With PET-MAD-S 1.6 (machine-learned potential), we obtain for a neutral Ca-on-Al antisite in CaZn2Al2 (I4/mmm) (25-atom cell, from the pure elements) a defect formation energy of 1.47 eV. Calculations on a neutral Te-on-Cd antisite (site 2 of 2) in beryllium cadmium zinc telluride (BeCd₂Zn₅Te₈) (No. 160) (48-atom simulation cell, with respect to the elemental phases) with r2SCAN+D3(BJ) yield a defect formation energy of 2.84 eV. With PET-MAD-S 1.6 (machine-learned potential), we obtain for a neutral Pd-on-Ge antisite in calcium palladium indium germanide (Ca₃PdIn₃Ge₂) (No. 157) (27-atom simulation cell, with respect to the elemental phases) a defect formation energy of -0.16 eV. Calculations on a neutral Hg-on-Cd antisite (site 4 of 5) in Cd5Hg2ZnS8 (P1) (32-atom cell, from the pure elements) with PET-MAD-S 1.6 (machine-learned potential) yield a defect formation energy of 1.22 eV. With r2SCAN, we obtain for a neutral Si vacancy in a sheet of AlPSiS (48-atom cell, from the pure elements) a defect formation energy of 1.94 eV. With HSE06, we obtain for a neutral S-site vacancy (5-fold site) in tin sulfide (Sn₄S₅) (No. 87) (S-rich environment, 36 atoms per supercell) (remark: doubtful: it includes the strain energy of another functional's geometry) a defect formation energy of -0.44 eV. With SOGGA, we obtain for a neutral Se self-interstitial in Pb₃SSe₂ (No. 15) (36-atom simulation cell, with respect to the elemental phases) (remark: doubtful: it includes the strain energy of another functional's geometry) a defect formation energy of 1.06 eV. With HSE06, we obtain for a neutral Te-site vacancy (site 3 of 4) in Zn₂SeTe (No. 156) (48-atom simulation cell, with respect to the elemental phases) (remark: doubtful: it includes the strain energy of another functional's geometry) a defect formation energy of 3.21 eV. With PBEsol, we obtain for a neutral K vacancy in KGaSb4 (Pnma) (48-atom cell, from the pure elements) a defect formation energy of 1.99 eV. Calculations on a neutral Zr-site vacancy in cesium zirconium oxide (Cs₂ZrO₃) (No. 63) (36-atom simulation cell, with respect to the elemental phases) with PBEsol yield a defect formation energy of 15.80 eV. Calculations on a neutral N-site vacancy (site 3 of 4) in Al₃N₂As (No. 156) (36-atom simulation cell, with respect to the elemental phases) with PBEsol yield a defect formation energy of 4.82 eV. Calculations on neutral H at an interstitial site in calcium tin sulfide (Ca₂SnS₄) (No. 55) (28-atom simulation cell, with respect to the elemental phases) with HSE06 (remark: doubtful: it includes the strain energy of another functional's geometry) yield a defect formation energy of 0.93 eV.